First-principles data

pseudomorphic Os on Pd(100), 2 monolayers by r²SCAN+rVV10 (remark: the slab's magnetism may be an artefact) -> Φ 5.31 eV, nearest-neighbour distance between first-layer atoms and substrate Pd atoms 2.78 Å, Bader partial charge per atom in the first layer 0.17 e, absolute Hirshfeld spin moment per atom of the top layer 0.03 μ_B, top-layer d-band center, ε$_d$ − E$_F$ -1.68 eV
anatase TiO2 with 1 Zr for Ti in 8 formula units, (101) film at -2% biaxial strain, space group Cm, the ideal anatase cell's axes by GGA-PBEsol (remark: not checked against measurements) -> unit-cell dimension a 3.838 Å, unit-cell edge length b 3.720 Å, lattice parameter c 9.656 Å, volume per f.u. 34.43 Å^3, maximum deviation of the cell angles from 90° 2.6 degrees
the reaction Co(CH2CHCH2)(CO)3* → Co(CO)3* + CH2CHCH2* on Co/Si-terminated CoSi(100) by harmonic transition-state theory on r²SCAN+rVV10//rev-vdW-DF2 (remark: the same calculation in rev-vdW-DF2 missed its lab check on barriers; the energy of spin polarization is rev-vdW-DF2's; the slab's lower magnetic state isn't used) -> lg(k$_{fwd}$/s⁻¹) at 200 °C -0.2, lg(k$_{fwd}$/s⁻¹) at 300 °C 2.2, lg(k$_{fwd}$/s⁻¹) at 400 °C 4.0
W (tungsten), Pt at a substitutional site by RPBE (remark: the same calculation in PBEsol missed its lab check) -> isotropic elastic dipole (positive for lattice expansion) 0.0 eV
H-covered Si(001)-2×1, strained by −1.5% in its plane, reaction H* + H* → H2(g) (recombinative desorption) with one atom from each of two neighbouring top atoms that aren't dimerised (SiH-H and SiH-H), 2.29 nm² cell by rev-vdW-DF2//r²SCAN+rVV10 (remark: r2SCAN+rVV10 missed its lab check on barriers; a lower path may exist) -> E$_a$ 2.57 eV, reverse barrier height with respect to the products in their adsorbed state 2.49 eV
α-cristobalite SiO$_2$(101) slab terminated with Cl at an areal density of 4.9 nm⁻², etch step (*O)3SiCl + HF(g) + NH3(g) → (*O)3SiF + HCl(g) + NH3(g) (HF replacing Cl, with NH3 as the proton's relay), 1.63 nm² cell by rev-vdW-DF2//r²SCAN+rVV10 (remark: r2SCAN+rVV10 missed its lab check on barriers) -> intrinsic activation barrier (referenced to the adsorbed reactants) 0.26 eV, E$_{TS}$ (relative to separated reactants) -0.69 eV, max(E$_{later}$ − E$_{earlier}$) over all pairs of states on the reaction pathway, desorption included 0.77 eV
amorphous Si3N4 with 4.3 NH2 and 4.3 NH per nm², inhibitor layer of 1-octanethiol (bound by OctSH + NH2* → C8H17S* + NH3), 1.16 nm² cell by HSE06-D3(BJ)//r²SCAN+rVV10 (remark: r2SCAN+rVV10 missed its lab check on layers' densities and losses; one patch of a glass that a learned potential made; the slab has a lower form; this layer may not form) -> saturation coverage θ$_{sat}$ (filled until no sites remain or further molecules gain over 0.6 eV less than the first) 3.4 molecules per nm²
gas-phase dissociation SiF3(OSiMe3)⁻ → SiF2(OSiMe3) + F⁻ by ωB97M-V//ωB97X-D3(BJ) (remark: not checked against measurements; the ion is at best metastable; a dipole-bound anion wouldn't show in this basis) -> dissociation energy D_0 3.07 eV
the gas-phase ligand exchange Ir(acac)(CO)2 + AlH(CH3)2 → IrH(CO)2 + Al(acac)(CH3)2, acac: acetylacetonate by PW6B95-D3(BJ)//ωB97X-D3(BJ) (remark: not checked against measurements) -> ΔH$_{rxn}$ at 298 K -78.1 kJ/mol
bare cobalt(0001), reaction Ru(tmm)(CO)3 → Ru(tmm)(CO)2* + CO* (Ru(tmm)(CO)3 = tricarbonyl(trimethylenemethane)ruthenium) at a full inhibitor layer of acetylacetone (enol) (bound by Hacac → C5H7O2* + ½ H2; 2.7 per nm²), less one molecule per cell,, 1.47 nm² cell, gas at 10 Pa by transition-state theory on optB88-vdW//r²SCAN+rVV10 (remark: not checked against measurements; a higher saddle may lie on the way; from a constrained structure, not a true saddle; the product can fall back, so it assumes a further step that takes 1 s; with estimated vibrations) -> base-10 logarithm of the per-site net rate in s⁻¹ at 150 °C, assuming no competing reactions -8.7, base-10 logarithm of the per-site net rate in s⁻¹ at 250 °C, assuming no competing reactions -7.2, base-10 logarithm of the per-site net rate in s⁻¹ at 350 °C, assuming no competing reactions -6.3
Ta$_2$C (tantalum hemicarbide) in P$\bar{3}$m1, no. 164, vacancy-mediated migration of W, on Ta's site, paired with a vacancy of Ta, rich limits set by the pure elements or spontaneous vacancies, ignoring other compounds by r²SCAN (remark: this method missed its lab check; diffusion in real samples may be far faster) -> Q with thermal equilibrium vacancies (Ta-rich limit) 9.13 eV, Q with thermal equilibrium vacancies (C-rich limit) 8.03 eV
hexafluorobutadiene adsorbed on Si0.5Ge0.5(100)-(2×1), with one H on each dimer atom, coverage 0.82 per nm², intact by RPBE-D3//r²SCAN+rVV10 (remark: not checked against measurements; one random arrangement of the alloy; at best metastable, as a reacted form is lower in r2SCAN+rVV10) -> adsorbate binding energy E$_b$ (more negative = stronger binding) -0.23 eV
clean (111) surface of copper, C atom (bonded to 2 H, N and C) of intact adsorbed BuNH2, coverage 1.14 per nm² by r²SCAN on r²SCAN+rVV10 geometries (remark: the hole is probably overscreened in this small cell) -> net Bader charge of the core-ionized carbon atom, core-hole charge included -0.78 e, Bader electrons gained by the adsorbate upon core-hole creation (overestimates the charge transfer) 0.39
the reaction C2H4* → 2 CH2* on Si-terminated Mo5Si3(110) by rev-vdW-DF2 (remark: not checked against measurements) -> reaction energy with each species adsorbed separately 0.33 eV
gas-phase reaction SnCl3(SH) → SnCl3 + SH by a collision-limit estimate on ωB97M(2)//PBE0-D3(BJ) (remark: not checked against measurements) -> log10(k∞,max/s⁻¹) at 200 °C -14.3, log10(k∞,max/s⁻¹) at 300 °C -8.7, log10(k∞,max/s⁻¹) at 400 °C -4.9
gaseous GeCl4(py), name: tetrachloro(pyridine)germanium by ωB97M-V without VV10//ωB97X-D3(BJ) -> permanent dipole moment (PDM) 7.26 D
one excess H2O in molecular or dissociated (2 OH) form in a-InGaZnO$_4$ generated by melt quenching at 270 K/ps, at a site beside a void where it rests at charge 0 as two hydroxyls, with O bonded to Ga at 1.99 Å, Zn at 2.02 Å, Zn at 2.03 Å, and O bonded to Ga at 2.03 Å, In at 2.26 Å, In at 2.46 Å by r²SCAN (remark: a learned potential made the glass; not checked against measurements, and a related check on crystals missed; one site in one model) -> reaction energy for dissociation of the molecule into two hydroxyls -0.84 eV
gaseous As(OH)2 by PBE0-D3(BJ) -> smallest As-O interatomic distance, central atom to ligand 1.772 Å, longest As–O coordination distance at the As center 1.795 Å, IAO net atomic charge on the central arsenic atom 0.79 e, QTAIM atomic charge q(As) at the central atom 1.17 e
AlN(10-10), with one NH2 on each top Al and one H on each top N, reaction N-AlMe2* + NH2 → N-AlMe(CH2)* + NH3 (hydrogen abstraction by a radical; following N-H* + AlMe3 → N-AlMe2* + CH4; the grafted Al is bonded to one N and one NH2 of the surface), 0.93 nm² cell by RPBE//r²SCAN+rVV10 (remark: not checked against measurements; no other adsorption site was searched) -> E$_{ads}$ before reaction (negative = bound) 0.01 eV
gas-phase dissociative electron attachment e⁻ + SiMe(NHMe) → Si(NHMe) + CH3⁻ by ωB97M-V//ωB97X-D3(BJ) (remark: not checked against measurements) -> thermodynamic energy threshold E$_{thr}$ at 0 K 3.13 eV
InF3(01-12), reaction In* + 3 F* + 2 H(Me2amd)(g) → In vacancy + InF(Me2amd)2(g) + 2 HF(g) (Me2amd = N,N'-dimethylacetamidinate) at a top In atom (originally bonded to 6 F), 1.17 nm² cell by HSE06-D3(BJ)//r²SCAN+rVV10 (remark: r2SCAN+rVV10 missed its lab check on which materials etch) -> overall energy of reaction per atom etched 3.95 eV
α-In2Se3-type monolayer of Ga2Se3 in its polar form, the polar form is taken with its fourfold metal below and sixfold above, in an applied vertical field D/ε0, positive upward, atoms held fixed, steps are vacuum above minus below, without the applied field's own drop by GGA-PBEsol (remark: not checked against measurements) -> electrostatic potential difference at -2 V/nm (above minus below, excluding the applied field's own drop) -2813.9 mV, electrostatic potential difference at -1 V/nm (above minus below, excluding the applied field's own drop) -1995.6 mV, electrostatic potential difference at -0.4 V/nm (above minus below, excluding the applied field's own drop) -1504.4 mV, electrostatic potential difference at 0 V/nm (above minus below, excluding the applied field's own drop) -1176.9 mV, electrostatic potential difference at 0.4 V/nm (above minus below, excluding the applied field's own drop) -849.4 mV, electrostatic potential difference at 1 V/nm (above minus below, excluding the applied field's own drop) -357.9 mV
thermal ALD of Rh on Rh(111) from [RhCl(PF3)2]2, then AlH3(N(CH3)3), doses: 10 Pa for 2 s then 100 Pa for 10 s, with 5 s purges by a mean-field microkinetic model on rev-vdW-DF2 (worse than guessing on published processes) (remark: this model missed its lab check; saturation is unsure, as dense layers rebuild the surface; growth, with solid C favoured; the co-reactant alone keeps depositing its own metal; may be a numerical spike) -> net per-cycle Rh growth at 100 °C 21 atoms/nm²
the gas-phase dissociative electron attachment e⁻ + SiF2ClI → SiFClI⁻ + F by PBE0-D3(BJ)//ωB97X-D3(BJ) (remark: not checked against measurements) -> thermodynamic energy threshold E$_{thr}$ at 0 K 3.46 eV
gaseous W(NH2), name: amidotungsten by r²SCAN-D4//ωB97X-D3(BJ) (remark: not checked against measurements) -> VDE of the anion 0.68 eV
O vacancy near the SiO$_2$/strained-Si$_{0.5}$Ge$_{0.5}$(001) interface, strain set by Si, 4.5 Å into the amorphous SiO2 from interface 2, at a site bonded to 2 Si by HISS (remark: one site in one model; not converged with the cell's size; the same calculation in HSE06 missed its lab check) -> effective electron correlation energy, U_eff, of the defect in charge state +1 -1.85 eV
one Rh atom on free-standing monolayer 1T-HfSe2 with two Se vacancies, one in each face and as close as they can be, at the transition state for passing through by r²SCAN+rVV10 (remark: the spin state depends on the k-mesh) -> Rh magnetic moment (Hirshfeld) 0.50 μ_B, M$_{tot}$ 3 μ_B
In$_{0.5}$Ga$_{0.5}$As/InP(001) with the In$_{0.5}$Ga$_{0.5}$As coherently strained to the substrate, mean line of the regular In atoms inside the In0.5Ga0.5As in a stack by PBEsol ΔSCF on HSE06 geometries (remark: one small model of the interface; the alloy is an ordered stand-in) -> E$_B$(In 3d, solid, from In$_{0.5}$Ga$_{0.5}$As VBM) − E$_B$(In 3d, InCl$_3$ gas, from E$_{vac}$) -9.02 eV
4H-silicon carbide, defect pair of a F-on-C substitution and a Ti-on-Si substitution, 4H polytype, charge +3, C1 symmetry, atom: the defect's F, with 3 Si and 1 Ti as neighbours by HSE06 at r²SCAN's lattice -> Einstein frequency along the stiffest axis (all other atoms fixed) 397 cm^-1
hydroxylated m-ZrO$_2$($\bar{1}$11), bridging OH coverage 4.5 nm⁻², reaction [C2H3O2]* + Ru(tmm)(CO)3 → [C2H3O2]Ru(tmm)(CO)2* + CO (Ru(tmm)(CO)3 = tricarbonyl(trimethylenemethane)ruthenium) at a full inhibitor layer of acetic acid (bound by AcOH + OH* → C2H3O2* + H2O; 4.5 per nm²), less one molecule per cell,, 1.33 nm² cell by r²SCAN+rVV10 (remark: an unconfirmed saddle) -> transition-state Bader charge of the reacting O atom -1.25 e, transition-state Bader charge of the reacting Ru atom 0.90 e, transition-state Bader charge of the reacting C atom 1.15 e
zinc-blende InP in F-43m, interstitial P, charge 0, spin 1/2, about Cs symmetry by PBEsol on HSE06 geometries -> total spin population on the In atoms 0.13 electrons, total spin population on the P atoms 0.87 electrons
wurtzite GaN containing 12.5 at.% boron relative to total cations, stress-free, one quasi-random Ga42B6N48 cell, single domain by GGA-PBEsol (remark: the same calculation in r2SCAN+rVV10 missed its lab check) -> piezoelectric tensor component d$_{31}$ -1.0 pm/V, piezoelectric tensor component d$_{15}$ -2.1 pm/V